Simulation summary

When thermal ALD of Al3Ti on Al-terminated Al3Ti(110) from TiF4, then Al(N(CH3)2)3, then H2 (doses: 10 Pa for 2 s then 100 Pa for 10 s then 100 Pa for 10 s, with 5 s purges) is calculated with a mean-field microkinetic model on optB88-vdW//rev-vdW-DF2 (worse than guessing on published processes) (remark: this model missed its lab check; saturation is unsure, as dense layers rebuild the surface; no growth of Al3Ti, with solid TiC favoured; that may be false, as this functional puts deposition too far uphill; not yet steady; the outcome rests on a by-product's vapour pressure, which is very unsure), the net Al deposition per ALD cycle at 400 °C is 0.11 atoms/nm² and the net Ti deposition per ALD cycle at 400 °C is 0.10 atoms/nm².
We ran r2SCAN+rVV10 on a freestanding (210)-oriented antipolar Pbca ZrO₂ thin film with a thickness of 8 cation layers (reference cell for hkl: 10.1 × 5.3 × 5.1 Å, adsorbate loading per face: 3 H₂O per 74 Å²) (remark: not checked against measurements; sensitive to the arrangement of H) and found that its unsigned vacuum potential jump ΔV_vac between opposite faces is 0.01 eV and its IE shift vs. bare film (from bulk Ev, avg. of both faces) is 0.35 eV.
When a Hf atom (in Cl3H5HfN3Ti; bonded to 3 N, and to 3 N of the surface) of the adsorbed product of the step Hf-N-H* + TiCl4 → Hf-N-TiCl3* + HCl (earlier: HfCl4 binds at N-H and loses Cl as HCl, then NH3 replaces the grafted group's Cl with NH2, releasing HCl (three times)) on β-Si₃N₄ (0001) with surface densities of 6.0 nm⁻² for NH₂ and 6.0 nm⁻² for NH (surface concentration Γ = 0.67 nm⁻²) is calculated with PBEsol ΔSCF on r2SCAN+rVV10 geometries (remark: its lab check passed, but had no case like this; its calibration, in a metal, may not carry over; the product may have lower forms; less sure for a transition metal in a compound), the Hf 4f7/2 binding energy (referenced to the vacuum level of the adsorbate-free surface, calibrated to one measured line) is 19.21 eV.
When Al(CH₃)₂Cl(ad) → Al(CH₃)₂(ad) + Cl(ad) on Al/Sc-terminated Al₃Sc(111) precovered with N(CH₃)₂ at 4.3 × 10¹⁴ cm⁻² (A = 1.16 nm²) is calculated with rev-vdW-DF2 (remark: this method missed its lab check on clean surfaces' barriers; the surface itself rearranges; the layer rearranges into a higher form than its reference, and a lower one may exist; an adsorbed state may be short-lived; the barrier may be far too high, as the path may not begin at the reactant's lowest pose; a lower path, on which other bonds change too, may exist), the activation barrier relative to the adsorbed reactant is 1.30 eV.
When the recoil ejection of CuH from the surface of initially clean Cu(111) with 4.6 H atoms added per nm² (CuH kicked as a unit along the outward surface normal, shared ligands included, bound by 9 Cu-Cu, 1 Cu-H and 2 H-Cu bonds, Cu 0.91 Å below the topmost atom, 0.66 nm² supercell, T = 0 K) is calculated with r2SCAN+rVV10 on r2SCAN geometries (remark: the same calculation in r2SCAN missed its lab check on differences between elements' cohesive energies), the single-point removal energy of neutral CuH with no geometry optimization is 5.31 eV.
We ran r2SCAN+rVV10 on beryllium-doped wurtzite ZnO (8.33% of cation sites) ((0001)-oriented film at -3% epitaxial strain, biaxial, one Zn₄₄Be₄O₄₈ special quasirandom structure, uniform switching through the hexagonal layered (h-BN-type) phase) (remark: not checked against measurements) and found that its energy barrier for polarization reversal is 362.3 meV per formula unit, its end-point energy difference of the switching path (final minus initial) at fixed dopant arrangement is 0.1 meV per formula unit and its spontaneous polarisation along c, taken as half the switched charge is 101.4 μC cm⁻².
When a C atom (bonded to 3 H and C) of intact adsorbed EtSH on β-Ga₂O₃ (010) surface without adsorbates (surface concentration Γ = 0.73 nm⁻²) is calculated with HSE06 ΔSCF on r2SCAN+rVV10 geometries (remark: its lab check passed, but had no case like this; the surface is metastable, as it has a lower form; at best metastable, as a reacted form is lower), the C 1s binding energy (referenced to the vacuum level of the adsorbate-free surface, calibrated to one measured line) is 290.98 eV.
We ran RPBE on r2SCAN geometries on a Mo dopant on a Pt site (MoPt) in platinum dialuminide (space group No. 225) (remark: not checked against measurements) and found that its heat of solution of molybdenum (references: bulk Mo and bulk Pt) is 4.25 eV.
We ran rev-vdW-DF2//r2SCAN+rVV10 on tetragonal SrTiO₃(001) with SrO termination, initially bare, after uptake of 14.9 HF/nm² (cell area 1.21 nm²) (remark: a rebuilt layer, which a real surface needn't reach) and found that its E_vac(modified) − E_vac(unmodified), each relative to the potential deep in the slab is 2.95 eV.
When Ca/Hf co-substituted wurtzite AlN with cation-site fractions of 16.7% Ca and 16.7% Hf ((0001) film under +2% biaxial strain, one quasirandom Al₃₂Ca₈Hf₈N₄₈ supercell, lowest of the unconstrained polarization-reversal paths found, 48 f.u. reversed) is calculated with DFT (r2SCAN) (remark: not checked against measurements), the energy barrier for polarization reversal is 40.5 meV per formula unit.
When Si_2O≡Si dangling bond near the Si(001)/HfSiO₄ interface (0.7 Å into the Si from interface 1, the upper (001) face of Si against HfSiO4, total charge 0, reaction: Si-H + HCl → Si-Cl + H2) is calculated with HISS (remark: one path at one site in one model; the products have a lower arrangement; not checked against measurements), the EFS relative to isolated neutral passivated site + HCl(g) is 0.37 eV.
We ran harmonic transition-state theory on RPBE//rev-vdW-DF2 on the elementary step cyclo[CH(SiCl)CHCHCHCH]* → C5H5* + SiCl* on HfSi(210) (Si termination, cell axes b < c < a) (remark: the saddle has no imaginary mode on a rigid slab) and found that its log10(kf/s⁻¹) at 200 °C is 4.8, its log10(kf/s⁻¹) at 300 °C is 6.1, its log10(kf/s⁻¹) at 400 °C is 7.0 and its 300 °C reverse rate constant per site at unit coverages, log10(k/s⁻¹) is 4.3.
When an O atom (bonded to C; one of 5 alike) of intact adsorbed Mo(CO)6 on clean (111) surface of Cu₂O (surface concentration Γ = 0.81 nm⁻²) is calculated with r2SCAN on r2SCAN+rVV10 geometries (remark: another termination may be more stable; the surface is metastable, as it has a lower form; partly dissociated, with a bond stretched by over 18%; includes a rearrangement of the slab; a bond of the surface opens), the Q_Bader of O (ground state) is -1.14 e and the peak-to-peak variation of the initial-state oxygen 1s shift among like atoms is 0.44 eV.
When a Zn atom (bonded to 5 O; to 4 O without the defect; 2.45 Å from the defect) at interstitial H (charge -1; as a hydroxyl; nearest metals Zn at 2.5 Å, Ga at 2.5 Å, Ga at 2.5 Å, Ga at 2.6 Å and Ga at 2.8 Å) in a-GaZnO (Ga:Zn = 5:1) is calculated with LAK on r2SCAN geometries (remark: such values missed their lab check; a learned potential made the glass; metals trap two of the electrons; includes a lasting rearrangement of the glass), the zinc-67 quadrupolar coupling C_Q is -19.0 MHz.
We ran LC-ωPBE-D3(BJ)/SMD//B3LYP-D4 with no outer waters on the aqueous equilibrium [Pd(H2O)4]²⁺ + Br⁻ ⇌ [PdBr(H2O)3]⁺ + H2O (remark: the same calculation in ωB97M-V/SMD missed its lab check; the method's mean absolute error on like measurements is 10.4 log units) and found that its lg K for complex formation at 25 °C is 16.0.
We ran DFT (r2SCAN) on Al on Ga's site next to Si on Ga's site in wurtzite GaN (space group P63mc) (charge +1, Cs symmetry, local vibrational mode: the 6th highest of 9 found about its light atoms, in a phonon gap) (remark: its lab check passed, but had no case like this; further local modes may be missing) and found that its harmonic vibrational frequency is 402 cm⁻¹ and its ω_harm (defect ²⁸Si → ³⁰Si) is 399 cm⁻¹.
We ran ωB97M-V/SMD//B3LYP-D4 with no outer waters on the aqueous conversion of [TeO2(C2H4NO2)2(OH)]⁻ (distorted octahedral, singlet, ligand bound by 2 amine N and 1 carboxyl O) to [TeO2(C2H4NO2)(C2H5NO2)(OH)2]⁻ (octahedral, singlet, ligand bound by 1 amine N and 1 carboxyl O, protonated at amine N) (balanced by liquid water; ligand, in any protonation state: glycinate) (remark: not checked against measurements) and found that its standard ΔG at 25 °C is 7.8 kJ mol⁻¹.
We ran HISS on a F interstitial defect adjacent to a C dopant on a Si site (Fᵢ–C_Si) in alpha-quartz silicon(IV) oxide (spin magnetic moments of 1 and 0 μB in charge states -2 and -3, respectively) (remark: it has rearranged away from the named sites; a lower electronic state was found; the pair isn't bound at some charges; an unsure charge correction; one vibration describes it poorly; such values missed their lab check) and found that its electron–phonon coupling strength (Huang–Rhys factor) in charge state -2, from the geometry of charge state -3 is 91, its effective vibrational quantum ħΩ at charge -2 along the generalized coordinate Q between charge states -2 and -3 is 40 meV, its electron–phonon coupling strength (Huang–Rhys factor) in charge state -3, from the geometry of charge state -2 is 76 and its effective vibrational quantum ħΩ at charge -3 along the generalized coordinate Q between charge states -2 and -3 is 43 meV.
When an O atom (neighbours Zn at 1.89 Å (which has 4 O), Zn at 1.96 Å (5 O), In at 1.98 Å (5 O); 2.5 Å from the defect) at an O vacancy with one H 3.7 Å away (charge -1; as H on metal; the missing O was bonded to 4 In; the metals nearest to the vacant site are Ga at 1.7 Å, In at 1.7 Å, In at 1.8 Å, In at 3.2 Å and Zn at 3.6 Å) in a-InGaZnO (In:Ga:Zn = 4:1:1) is calculated with HSE06 on r2SCAN geometries (remark: such values missed their lab check; a learned potential made the glass; it may ionize in a larger cell; metals trap two of the electrons, and in HSE06 such forms are almost never as stable as charge +1), the C_Q(¹⁷O) is -5.00 MHz and the quadrupolar asymmetry is 0.86.
When a surface Ir atom (bonded to 9 Ir, and to W of the adsorbate; 0.3 Å above the adsorbate-free surface's top heavy atom) beside intact adsorbed WCl6 on bare Ir(111) (coverage 0.98 per nm²) is calculated with PBEsol ΔSCF on r2SCAN+rVV10 geometries (remark: its lab check passed, but had no case like this; at best metastable, as a reacted form is lower), the Ir 4f7/2 binding energy (referenced to the Fermi level, calibrated to one measured line) is 60.74 eV and the EB(Ir 4f7/2) − EB(substrate Ir 4f7/2) is -0.06 eV.
When one Sc atom on free-standing monolayer 1H-MoSe2 with two Se vacancies, one in each face and as close as they can be is calculated with RPBE on r2SCAN+rVV10 geometries (remark: not checked against measurements; leaving the opening costs more), the out-of-plane migration barrier through the layer from the landing site is 2.43 eV.
When an Au dopant on an Al site (AuAl) in Al₄Sb₃As (space group No. 215) (chemically ordered alloy) is calculated with r2SCAN+rVV10 with HSE06 band edges, the ZPL (e⁻ capture at q = 0) is 0.88 eV, the lattice reorganization energy λ (e⁻ capture, initial q = 0) is 0.12 eV, the mean phonon energy ħω for electron capture at q = 0 is 29 meV, the lower bound on the Huang–Rhys factor S for electron capture in charge state 0 is 4.3, the classical nonradiative multiphonon (NMP) barrier for electron capture in charge state 0 is 1.15 eV and the full width at half maximum of the emission band at 300 K for electron capture at charge 0 is 0.20 eV.
When an intermediate of the gas-phase addition Mo((CH3)3CN)2Cl2 + BH3 → MoH(BH2NC(CH3)3)((CH3)3CN)Cl2 (singlet, with both the old and the new bonds) is calculated with ωB97X-D3(BJ), the entropy minus the summed entropies of the isolated reactants, all at 1 bar and 298 K is -168.0 J/(mol K), the length of the additional Mo-B bond between the two reactants is 2.50 Å, the Mayer bond order (MBO) of the additional Mo–B bond linking the reactants is 0.16 and the Hirshfeld group charge Q of the atoms originating from the first reactant is 0.31 e.
When the step in which adsorbed Co(CO)₄ and adsorbed O react to give adsorbed Co(CO)₃ and adsorbed CO₂ on Co(0001) is calculated with RPBE//rev-vdW-DF2 (remark: this method puts whole depositions too far uphill; a ligand is bound by another atom than usual), the ΔE_rxn (species adsorbed separately) is 0.03 eV.